First-principles data

Within PBEsol ΔSCF on r²SCAN+rVV10 geometries, a C atom (in C9H24HfN3; bonded to 2 H, N and C; one of 3 alike) of the adsorbed product of the step O-H* + Hf(NEtMe)4 → O-Hf(NEtMe)3* + HNEtMe on hydroxylated monoclinic ZrO2(-111) surface (4.5 bridging OH/nm²) (θ = 0.75 nm⁻²) (remark: its lab check passed, but had no case like this; the product may have lower forms) is found to have a binding energy Eb of the carbon 1s level with respect to the vacuum level of the surface without adsorbates (calibrated to one measured line) of 290.14 eV. the reaction 8 AlH3(N(CH3)3)(g) + TaI5(g) → Al3Ta(s) + 5 AlH2I(g) + 8 N(CH3)3(g) + 7 H2(g) was studied in CCSD(T) with measured sublimation enthalpies and rev-vdW-DF2's formation energy of the solid, where its heat of reaction at 298 K (ΔH) equals 2.05 eV. A surface Si atom (bonded to 4 O; 2.1 Å below the surface's top heavy atom; one of 2 alike) of non-crystalline SiO2 carrying 4.1 Si-CH3 terminations per nm² of surface was studied in HSE06 ΔSCF on r²SCAN+rVV10 geometries (remark: its lab check passed, but had no case like this; one small patch, and a learned potential made the glass), where its binding energy Eb of the silicon 2p3/2 level with respect to the vacuum level on a scale anchored to one measured peak equals 108.11 eV and its Si 2p3/2 binding energy shift relative to the substrate peak equals 0.01 eV. BaTiO3 (P4mm) (tetragonal perovskite structure, in shear on (010) along [001], other stresses relaxed) was studied in HSE06 on r²SCAN geometries (remark: the same calculation in r2SCAN missed its lab check; in r2SCAN the structure is unstable, or nearly so, even before it's strained; earlier instabilities weren't tested), where its ideal shear strength (estimated at the r2SCAN peak strain) equals 8.45 GPa. Within r²SCAN-D4//PBE0-D3(BJ), the gas-phase reaction TiCp2H2 → TiCp2H + H (remark: not checked against measurements) is found to have a reaction enthalpy for bond cleavage at 298 K of 228.9 kJ/mol. Within TASK, a Ga dangling bond (backed by three N) with added H near the interface of SiO2 on GaN(1-100) (distance from interface 1 into the GaN: 0.6 Å) (remark: one site in one model; a metastable level in HSE06; a lower structure may be missing; the passivant doesn't stay bonded at the defect; the defect moves or rebonds away from this site; the same calculation in HSE06 missed its lab check) is found to have a thermodynamic charge transition level ε(+2/+1) referenced to the GaN valence band maximum of 1.86 eV and a thermodynamic charge transition level ε(+1/0) referenced to the GaN valence band maximum of 0.68 eV. The band of the bend of OH bonded to two Hf (the 3rd highest in wavenumber of 5 such; one mode per cell) at the reacting site before the step O-H* + O-HfCl3* → (O)2HfCl2* + HCl (earlier: HfCl4 binds at O-H and loses Cl as HCl) on (-111) facet of monoclinic HfO2 hydroxylated to 2.3 terminal and 2.3 bridging OH sites per nm² (cell covering 1.3 square nanometres) was studied in DFT-PBEsol (remark: such values missed their lab check in r2SCAN+rVV10), where its ω_harm equals 733 1/cm. the gas-phase reaction SnH3(CF3) → SnH2 + CHF3 was studied in ωB97M-V//PBE0-D3(BJ) (remark: not checked against measurements), where its one-step activation enthalpy at 298 K equals 240.3 kJ/mol, its ΔG^‡ for one step at 298 K, 1 bar equals 237 kJ/mol, its ΔG^‡ for one step at 500 K, 1 bar equals 235 kJ/mol and its ΔG^‡ for one step at 700 K, 1 bar equals 234 kJ/mol. Aluminum on the nitrogen site in AlN (aluminium nitride) (charge +3, spin 1/2, about C1 symmetry, nucleus: Al with 4 N at 1.84 to 1.90 Å, 4.57 Å from the atom with the most spin) was studied in DFT-HSE06 (remark: this charge is never the stable one; the isotropic part lacks core polarization), where its ²⁷Al Fermi contact coupling A_iso equals 16.9 MHz and its axial hyperfine coupling constant b of ²⁷Al with A∥ = a + 2b equals 1.41 MHz. A Si atom (bonded to 3 N at 1.71 to 1.75 Å and 1 Si at 2.33 Å; 0.0 Å from the defect's centre; 5.4 Å into the amorphous Si3N4 from the interface) at a Si dangling bond (backed by three N) (charge -1; 5.4 Å into the amorphous Si3N4 from the interface) in a stack of SiO2 on Si3N4 (model 2) was studied in PBEsol ΔSCF on HSE06 geometries (remark: atoms' shifts narrowly missed their lab check; one small model of the interface; the defect has rebonded away from its first site; the frozen core made Si's shifts 12% too large in test molecules), where its final-state contribution to the Si 2p core-level shift relative to the same atom without the defect equals -0.22 eV. SiH3(NMe2) adsorbed on Si0.5Ge0.5(100)-(2×1), with one H on each dimer atom (coverage 0.82 per nm², intact) was studied in RPA+rSE@PBEsol//r²SCAN+rVV10 (remark: not checked against measurements; one random arrangement of the alloy), where its adsorbate binding energy Eb (more negative = stronger binding) equals -0.38 eV. Within HISS, V_O + H near the interface of a-Al2O3 on a-InGaZnO4 (within non-crystalline InGaZnO4, 6.4 Å from interface no. 1) (remark: one site in one model; the passivant doesn't stay bonded at the defect; includes a wider rearrangement of the stack; not checked against measurements) is found to have a binding energy of H relative to a free H atom (positive if bound), Fermi level at the CBM of amorphous InGaZnO4 of 2.82 eV.